{"formula": "Ti2Hf2CN", "sg": "I-4m2", "case": "1:1 superlattice", "xc": "PET-OMAD-S (machine-learned potential)", "incompressibility [GPa]": 156}
{"formula": "BaPBr", "sg": "Cc", "xc": "DFT-PBEsol", "remark": "doubtful: the gap is so narrow that the bands may be inverted", "directionally averaged hole effective mass (harmonic mean) [m0]": 1.071}
{"formula": "InGa2AlAs2P2", "sg": "Pm", "case": "1 + 1 superlattice", "xc": "GW (G0W0@PBE)", "calculated energy band gap [eV]": 1.17}
{"formula": "MoSeTe", "case": "sheet, two layers, turned 180°, Se over Mo", "xc": "PBE+D3(BJ)", "remark": "doubtful", "ionisation energy [eV]": 4.16}
{"formula": "WZrN2", "sg": "P-3m1", "xc": "DFT-PBE", "average DOS within approximately ±0.4 eV of the Fermi level [states/eV per atom]": 0.334}
{"formula": "K2TlInO2Se2", "sg": "Pmm2", "case": "2 + 2 superlattice", "xc": "SevenNet-0 (machine-learned potential)", "cell volume per atom [Å3/atom]": 27.7}
{"formula": "GaCuO2", "sg": "P3m1", "xc": "DFT (LDA)", "remark": "doubtful", "average DOS within approximately ±0.4 eV of the Fermi level [states/eV per atom]": 0.339}
{"formula": "VS2", "case": "two-dimensional crystal, bilayer, 180° twist, S above a hollow site", "xc": "DFT-PBEsol", "magnetic moment per atom [μB per atom]": 0.19}